Computed values

[r2SCAN+rVV10] clean (2×2)-reconstructed InP(111)A surface, reaction CCl4(g) → CCl3* + Cl* (dissociative adsorption; CCl3 goes to the P atom and Cl to the In atom) at two bonded surface atoms (bare In and bare P), A = 1.80 nm² per surface cell (remark: not checked against measurements): reactant adsorption energy (negative if bound) = -0.48 eV, energy of reaction, from isolated reactants to product = -1.15 eV
[RPBE//r2SCAN+rVV10] bare (110) surface of In0.5Ga0.5As, etch step HBr(g) → Br (on 1 In) + H (on 1 As) (HBr splitting its H-Br bond, starting over In and As), simulation cell of 1.46 nm² (remark: not checked against measurements; the alloy is an ordered stand-in): E_ads of the reactant (negative if bound) = 0.05 eV, ΔE_rxn from isolated reactants to product = -0.76 eV, reaction energy of the same dissociation, from separated reactants to the lowest product found (bonding may differ from the equation) = -0.87 eV
[HSE06-D3(BJ)//r2SCAN+rVV10] α-cristobalite SiO2(101) with 4.9 single silanols per nm², reaction Ni(CO)4 → Ni(CO)3* + CO (neutral ligand's displacement), 1.63 nm² cell (remark: not checked against measurements): reactant adsorption energy (negative if bound) = -0.52 eV, energy of reaction between isolated reactants and isolated products = 0.68 eV, ΔE_rxn from the separated reactants to the separated products, at the most favourable site found = 0.53 eV, energy of reaction from isolated reactants to adsorbed products, before any product desorbs = 0.50 eV, desorption energy of the gaseous product = 0.18 eV
[HSE06-D3(BJ)//r2SCAN+rVV10 with a ωB97M-V cluster correction] (111) face of germanium capped with fluorine atoms, reaction H(g) + F* → HF(g) (abstraction by a radical) at a surface Ge atom, A = 1.25 nm² per surface cell (remark: not checked against measurements): reactant adsorption energy (negative if bound) = 0.01 eV, energy of reaction between isolated reactants and isolated products = -1.40 eV, energy of reaction from isolated reactants to adsorbed products, before any product desorbs = -1.78 eV, desorption energy of the gaseous product = 0.38 eV
[rev-vdW-DF2//r2SCAN+rVV10] clean wurtzite ZnO(10-10) surface, reaction SiH2(NEt2)2 → SiH2(NEt2)* + NEt2* (dissociative adsorption), A = 1.34 nm² per surface cell (remark: not checked against measurements): reactant adsorption energy (negative if bound) = -2.62 eV, energy of reaction, from isolated reactants to product = -1.72 eV, energy of reaction from isolated reactants to product, at the best site identified = -1.92 eV
[r2SCAN+rVV10] 2×2 In adatom structure of clean InN(0001), reaction Zn(C2H5)2(g) → ZnC2H5* + C2H5* (dissociative adsorption; ZnC2H5 goes to the In rest atom and C2H5 to the In adatom) at an adatom and the nearest rest atom (bare In and bare In), A = 1.30 nm² per surface cell (remark: not checked against measurements; an electron probably moves on adsorption; its electronic state is in doubt; the surface has already gained unpaired spins): reactant adsorption energy (negative if bound) = -1.16 eV
[RPBE//r2SCAN+rVV10] zinc-blende ZnS(110), with one H2S for each top Zn, a third of them split into SH and H, reaction S-H* + SiH3(NiPr2) → S-SiH3* + HNiPr2 (first ligand exchange), 1.22 nm² cell (remark: not checked against measurements; the reference surface relaxed to a lower form): reactant adsorption energy (negative if bound) = 0.39 eV, energy of reaction between isolated reactants and isolated products = 0.81 eV, ΔE_rxn from the separated reactants to the separated products, at the most favourable site found = -0.37 eV, energy of reaction from isolated reactants to adsorbed products, before any product desorbs = 0.58 eV, desorption energy of the gaseous product = 0.23 eV
[r2SCAN+rVV10] otherwise clean GaAs(001) with the α variant of the centred 4×4 reconstruction, reaction H2(g) + Cl* → H* + HCl(g) (exchange with a surface group; the molecule's H atom bonds to the surface group's Cl atom, and the rest of the molecule stays on the surface) at a surface Ga atom, H on a neighbouring As, middle dimer of its block, 1.28 nm² cell (remark: not checked against measurements): reactant adsorption energy (negative if bound) = -0.09 eV, energy of reaction between isolated reactants and isolated products = 1.05 eV, energy of reaction from isolated reactants to adsorbed products, before any product desorbs = 0.89 eV, desorption energy of the gaseous product = 0.16 eV
[HSE06-D3(BJ)//r2SCAN+rVV10 with a CCSD(T) cluster correction] (0001) surface of β-Si3N4 terminated by NH2 (6.0 nm⁻²) and NH (6.0 nm⁻²), etch step (*N)2(*NH)SiH + H2O(g) → (*N)2SiH(OH)···*NH2 (H2O adding across the Si-N back bond (to *NH)), simulation cell of 1.50 nm² (remark: not checked against measurements): E_ads of the reactant (negative if bound) = -0.57 eV
[rev-vdW-DF2//r2SCAN+rVV10] fluorine-terminated m-ZrO2(-111) with a F surface density of 18.0 nm⁻², ligand transfer F* + In(CH3)3 → CH3* + InF(CH3)2, which hands CH3 to a top Zr atom (originally bonded to 5 F and 3 O), surface area of 1.33 nm² per cell (remark: not checked against measurements; the starting site has a lower form; the surface is metastable, as it has a lower form): reactant adsorption energy before reaction (negative means binding) = -0.44 eV, E_rxn, isolated reactants to isolated products = 0.97 eV, energy of reaction from the isolated reactants to the adsorbed products, without desorption = -0.21 eV, product desorption energy = 1.17 eV
[r2SCAN+rVV10] InGaZnO4 (amorphous, OH coverage 6.9 nm⁻²), reaction O-H* + InCl3 → O-InCl2* + HCl (first ligand exchange), in-plane supercell area of 1.16 nm² (remark: not checked against measurements; a more strongly bound state lies off this path; one patch of a glass that a learned potential made; the gas binds more strongly elsewhere, from where a barrier would be higher): E_ads before reaction (negative = bound) = -2.44 eV
[HSE06-D3(BJ)//r2SCAN+rVV10 with a ωB97M-V cluster correction] Si0.5Ge0.5(100)-(2×1), with one Cl on each dimer atom, etch step (*Ge)(*Si)GeCl2 + Cl(g) → (*Ge)GeCl3 + *Si• (Cl• breaking the Ge-Si back bond, from the Ge side; once the site has reacted with 1 Cl2), at a site where one Ge atom starts bonded to Cl at 2.18, Cl at 2.27, Si at 2.44, Ge at 2.53 Å, 1.22 nm² cell (remark: not checked against measurements; includes the strain of a crowded layer; one random arrangement of the alloy; without the halogen atom's spin-orbit coupling): reactant adsorption energy before reaction (negative means binding) = -0.22 eV
[HSE06-D3(BJ)//r2SCAN+rVV10 with a CCSD(T) cluster correction] Si(110) with each surface Si atom capped by one hydrogen atom, reaction Si-H* + AlMe3 → Si-AlMe2* + CH4 (ligand exchange on a hydrogen-ended surface), in-plane supercell area of 1.25 nm² (remark: not checked against measurements): E_ads before reaction (negative = bound) = -0.49 eV, E(separated products) − E(separated reactants) = -0.68 eV, E(adsorbed products before desorption) − E(separated reactants) = -0.84 eV, desorption energy of the gas-phase product = 0.16 eV
[HSE06-D3(BJ)//r2SCAN+rVV10] bare monoclinic HfO2(001), etch step SOCl2(g) → Cl (on 2 Hf) + SOCl (on 2 Hf and 1 O), with the surface's Hf-O parted (SOCl2 breaking its S-Cl bond), 1.06 nm² cell (remark: not checked against measurements; the surface is metastable, as it has a lower form): reactant adsorption energy before reaction (negative means binding) = -1.50 eV, reaction energy referenced to the separated reactants = -3.48 eV
[RPBE//r2SCAN+rVV10] bare α-Al2O3(0001), reaction WCl5 → WCl4* + Cl* (dissociative adsorption), in-plane supercell area of 1.37 nm² (remark: not checked against measurements; includes a rearrangement of the surface): E_ads before reaction (negative = bound) = -1.92 eV
[r2SCAN+rVV10] bare (110) surface of rutile TiO2, etch step SF6(g) → F (on 1 Ti) + SF5 (on 1 O) (SF6 breaking its S-F bond), surface area of 1.15 nm² per cell (remark: not checked against measurements; sensitive to the slab's thickness): reactant adsorption energy before reaction (negative means binding) = -0.49 eV, reaction energy referenced to the separated reactants = -1.64 eV
[RPBE//r2SCAN+rVV10] otherwise hydrogen-covered germanium (001)-(2×1) surface, reaction GaCl3(g) → GaCl2* + Cl* (dissociative adsorption; GaCl2 goes to the Sn atom and Cl to the Ge atom) at the two atoms of one dimer (bare Ge and bare Sn), A = 2.56 nm² per surface cell (remark: not checked against measurements): reactant adsorption energy (negative if bound) = -1.00 eV, energy of reaction from isolated reactants to product, at the best site identified = -0.98 eV
[RPBE//r2SCAN+rVV10] β-ZrF4(100) with one added ZrF4 unit, ligand transfer F* + TiCl4 → Cl* + TiFCl3, which hands Cl to the added Zr atom (originally bonded to 6 F; already with 1 Cl in place of as many F), surface area of 1.54 nm² per cell (remark: not checked against measurements): reactant adsorption energy before reaction (negative means binding) = 1.02 eV, E_rxn, isolated reactants to isolated products = 0.14 eV, energy of reaction from the isolated reactants to the adsorbed products, without desorption = 0.54 eV, product desorption energy = -0.40 eV
[r2SCAN+rVV10] hydroxylated rutile SnO2(110), with 4.7 terminal OH and 4.7 bridging OH per nm², reaction OH* + EtOH → OEt* + H2O (surface group's replacement), 1.29 nm² cell (remark: not checked against measurements; sensitive to the slab's thickness): reactant adsorption energy (negative if bound) = -0.73 eV, energy of reaction between isolated reactants and isolated products = 0.06 eV, ΔE_rxn from the separated reactants to the separated products, at the most favourable site found = -0.05 eV, energy of reaction from isolated reactants to adsorbed products, before any product desorbs = -0.57 eV, desorption energy of the gaseous product = 0.63 eV
[rev-vdW-DF2//r2SCAN+rVV10] clean (110) surface of AlAs, reaction PH2C(CH3)3(g) → PHC(CH3)3* + H* (dissociative adsorption; PHC(CH3)3 goes to the Al atom and H to the As atom) at two bonded surface atoms (bare Al and bare As), in-plane supercell area of 1.36 nm² (remark: not checked against measurements): E_ads before reaction (negative = bound) = -1.26 eV, reaction energy ΔEr with respect to the isolated reactants = -0.46 eV
[rev-vdW-DF2//r2SCAN+rVV10] BaF2 (111) surface, ligand transfer F* + Hacac → acac* + HF, which hands acac to a top Ba atom (originally bonded to 7 F), surface area of 1.48 nm² per cell (remark: not checked against measurements): reactant adsorption energy before reaction (negative means binding) = -0.70 eV, E_rxn, isolated reactants to isolated products = 0.39 eV, energy of reaction from the isolated reactants to the adsorbed products, without desorption = -0.34 eV, product desorption energy = 0.72 eV
[HSE06-D3(BJ)//r2SCAN+rVV10] a-Si2N2O with coverages of 1.7 nm⁻² for NH2, 3.4 nm⁻² for OH and 3.4 nm⁻² for NH, etch step (*NH)(*O)Si(OH)2 + H2O(g) → (*NH)Si(OH)3 + *OH (H2O breaking the Si-O back bond; once the site has reacted with 1 H2O), Si site with initial Si-O bond lengths of 1.62, 1.63 and 1.66 Å and Si-N of 1.71 Å, cleavage of the 1.66 Å bond, 1.18 nm² surface cell (remark: not checked against measurements; one patch of a glass that a learned potential made; one site of one small amorphous model; the surface is metastable, as it has a lower form): E_ads of the reactant (negative if bound) = -0.73 eV, ΔEr for the best of the sites examined (separated reactants to product) = -0.16 eV
[r2SCAN+rVV10] amorphous HfF4, ligand transfer F* + Si(CH3)3(NMe2) → NMe2* + SiF(CH3)3, which hands NMe2 to a top Hf atom (originally bonded to 6 F), 1.39 nm² cell (remark: not checked against measurements; one site of one small amorphous model): reactant adsorption energy before reaction (negative means binding) = -1.72 eV, E_rxn, isolated reactants to isolated products = -0.25 eV, energy of reaction from the isolated reactants to the adsorbed products, without desorption = -1.06 eV, product desorption energy = 0.81 eV
[r2SCAN+rVV10] OH-functionalized amorphous Ta2O5 at 4.7 OH/nm², etch step *Ta + *OH + HF(g) → *Ta-F + H2O(g) (HF turning OH into H2O), initial Ta coordination: O at 1.90, O at 1.90, O at 1.90, O at 2.04, O at 2.09, O at 2.10 Å, lateral cell area 1.27 nm² (remark: not checked against measurements; one patch of a glass that a learned potential made; other bonds change too; the surface is metastable, as it has a lower form): E_ads of the reactant (negative if bound) = -1.05 eV